First-principles data

We ran ωB97M-V//PBE0-D3(BJ) on the gas-phase reaction Sc(N(CH3)2)3 → Sc(N(CH3)2)2 + N(CH3)2 (remark: not checked against measurements) and found that its reaction enthalpy Δ$_{r}$H at T = 298 K is 365.5 kJ mol⁻¹. When the reaction Si-O + NH3 → Si-NH2 + H-O of one molecule with one Si-O bond in amorphous Si$_{40}$O$_{70}$ cell representing SiOₓ at x = 1.75 (at a typical bond of length 1.63 Å, where the Si under attack has 3 O and 1 Si neighbors and the departing O has 2 Si, at 144° to the bond) is calculated with r2SCAN on r2SCAN+rVV10 geometries (remark: the same calculation in r2SCAN+rVV10 missed its lab check on reaction energies; the glass is a bond-switching model; other bonds change too), the overall reaction energy from the free gas molecule and guest-free glass to the product (negative if downhill) is 1.43 eV. When Zn on Ga's site in β-Ga2O3 [C2/m] (on the 4i site with 4 O neighbours at a mean 1.85 Å) is calculated with DD-RSH-CAM (remark: a lower state may be missing; this method missed its lab check on levels), the ZPL of the conduction-band-to-defect transition (initial charge state 0) is 3.49 eV, the Franck-Condon shift d$_{FC}$ for capture of an electron by a center of charge 0 is 1.47 eV, the mean phonon energy ħω for electron capture at q = 0 is 52 meV, the lower bound on the Huang–Rhys factor S for electron capture in charge state 0 is 28.1, the classical ΔE$_{b}$ for nonradiative electron capture at charge 0 is 0.69 eV and the emission maximum assuming radiative electron capture by a center of charge 0 is 2.02 eV. When intact adsorbed iPrOH on am-InGaZnO$_{4}$ with a surface OH concentration of 6.9 per nm² (surface coverage 0.86 nm⁻²) is calculated with r2SCAN on r2SCAN+rVV10 geometries (remark: one small patch, and a learned potential made the glass; the surface is metastable, as it has a lower form), the change in vacuum level on adsorption (after minus before) is -0.44 eV. We ran DFT-LDA on the 16-formula-unit anatase TiO$_{2}$ cell containing 2 Dy_Ti and 1 oxygen vacancy (V_O) (lowest-energy configuration found, zero stress, space group Pm, axes of the ideal anatase cell with a ≤ b) (remark: not checked against measurements; the anatase cell is probably only metastable; functionals disagree on whether it's polar; includes local shifts around the defects) and found that its mean Ti polar displacement ⟨u$_{a}$⟩ is 0.000 Å, its average b-axis polar displacement of titanium atoms is 0.005 Å and its mean Ti polar displacement along the c axis is 0.006 Å. We ran r2SCAN with HSE06 band edges on the point defect Ta$_\text{i}$ in zincblende GaP (remark: a lower state may be missing) and found that its ZPL of the conduction-band-to-defect transition (initial charge state +2) is 1.32 eV, its Franck-Condon shift d$_{FC}$ for capture of an electron by a center of charge +2 is 0.16 eV, its mean phonon energy ħω for electron capture at q = +2 is 29 meV, its lower bound on the Huang–Rhys factor S for electron capture in charge state +2 is 5.5, its classical ΔE$_{b}$ for nonradiative electron capture at charge +2 is 2.12 eV and its FWHM at 300 K of the luminescence from electron capture by a centre of charge +2 is 0.22 eV. When one aluminum atom incorporated substitutionally on the titanium sublattice 1.3 Å beneath the C49-TiSi$_{2}$(021) surface terminated by silicon (axes a < c < b, Al relaxes off the site) is calculated with rev-vdW-DF2 (remark: this method missed its lab check on pure metals; the real surface would probably be partly covered by its own adatoms), the substitutional energy of Al at the Ti site (μ_Al and μ_Ti from the pure solids) is 2.20 eV. We ran r2SCAN+rVV10 on NMe3 adsorbed on amorphous HfO2 with 6.7 OH per nm² (molecularly adsorbed at 0.84 per nm²) (remark: one small patch, and a learned potential made the glass) and found that its Bader charge on the adsorbate (net, positive for electron loss) is 0.04 e and its ΔE$_{vac}$ on adsorption is -0.40 eV. We ran PBEsol at r2SCAN's lattice on the C$_\text{O}$–Hf$_\text{Al}$ pair in sapphire (Al$_{2}$O$_{3}$) (charge +1, C1 symmetry, local vibrational mode: the only one) (remark: its lab check passed, but had no case like this; may lie within the host's longitudinal optical band) and found that its mode frequency (harmonic) is 909 cm-1. We ran CCSD(T)//PBE0-D3(BJ) on the gas-phase reaction GeF4(NCMe) → GeF4 + MeCN (NCMe: acetonitrile) (remark: not checked against measurements) and found that its reaction enthalpy for bond cleavage at 298 K is 24.2 kJ mol⁻¹. When the silicon nitride wet-etch step in which water, aided by NH$_{3}$, cleaves the Si-N bond of the model cluster SiF$_{3}$-NHSiH$_{3}$ in aqueous solution (1 M etchant, 3 more waters treated explicitly, associative channel) is calculated with r2SCAN-D4/SMD//B3LYP-D4 (remark: this method missed its lab check; no saddle was found, so a constrained structure stands in for it), the G$_{rel}$ of the 1st TS (forming Si–O bond, 25 °C, zero at separated reactants) is 24.4 kJ mol⁻¹. When Er on the C site in 3C-silicon carbide (q = +3, Er relaxed off-site to a vacancy–interstitial-like geometry, no electron–phonon scattering, defect density 1e20 cm⁻³) is calculated with PBEsol (partly with r2SCAN force constants) + T-matrix and Boltzmann transport (remark: the same calculation in r2SCAN missed its lab check on dopants that give free carriers; from a small supercell, whose images affect the defect strongly), the mode-averaged phonon scattering rate at 2 THz due solely to defect-induced mass disorder is 3.7 ns⁻¹, the mode-averaged phonon scattering rate at 3 THz due solely to defect-induced mass disorder is 47 ns⁻¹, the mode-averaged phonon scattering rate at 4 THz due solely to defect-induced mass disorder is 630 ns⁻¹, the mode-averaged phonon scattering rate at 6 THz due solely to defect-induced mass disorder is 130 ns⁻¹, the mode-averaged phonon scattering rate at 8 THz due solely to defect-induced mass disorder is 67 ns⁻¹ and the mode-averaged phonon scattering rate at 12 THz due solely to defect-induced mass disorder is 93 ns⁻¹. When AlTa$_{3}$C$_{2}$ MAX phase is calculated with r2SCAN+SOC (remark: not checked against measurements), the Sharvin conductance per unit area through the (0001) plane is 0.0585 ×10¹⁵ S/m², the Sharvin conductance per unit area through the (10-10) plane is 0.0659 ×10¹⁵ S/m², the Sharvin conductance per unit area through the (11-20) plane is 0.0660 ×10¹⁵ S/m², the Sharvin conductance per unit area through the (10-11) plane is 0.0658 ×10¹⁵ S/m² and the average Sharvin conductance per unit area over all plane orientations is 0.0640 ×10¹⁵ S/m². When an O atom (bonded to 2 Ga and 2 Zn; 2.77 Å from the defect) at an O vacancy holding one H (charge +1; as H on metal; the missing O was bonded to 2 In and 2 Zn; nearest metals In at 2.0 Å, Zn at 2.2 Å, In at 2.3 Å, Zn at 2.6 Å and In at 3.4 Å) in amorphous In-Ga-Zn oxide (In:Ga:Zn = 4:2:3) is calculated with HSE06 on r2SCAN geometries (remark: such values missed their lab check; a learned potential made the glass), the electric quadrupole coupling constant C_Q of the O-17 nucleus is 3.11 MHz. We ran harmonic transition-state theory on optB88-vdW//rev-vdW-DF2 on the reaction TiNF* → TiF* + N* on N/Ti-terminated TiN(100) (remark: the same calculation in rev-vdW-DF2 missed its lab check on barriers) and found that its log₁₀ of the forward rate constant k$_{f}$ (s⁻¹) at 200 °C is -20.8, its log₁₀ of the forward rate constant k$_{f}$ (s⁻¹) at 300 °C is -15.0, its log₁₀ of the forward rate constant k$_{f}$ (s⁻¹) at 400 °C is -10.9 and its log10(k$_{rev}$/s⁻¹) at 300 °C, per site at unit coverages is 11.0. We ran a collision-limit estimate on PBE0-D3(BJ) on the gas-phase reaction MnCp(CO)2(OH2) → MnCp(CO)2 + H2O (remark: not checked against measurements; a ground state's spin is unsure; at the collision or kT/h limit) and found that its maximum possible log10 k∞ at 200 °C, k∞ in s⁻¹ is 13.0, its maximum possible log10 k∞ at 300 °C, k∞ in s⁻¹ is 13.1 and its maximum possible log10 k∞ at 400 °C, k∞ in s⁻¹ is 13.1.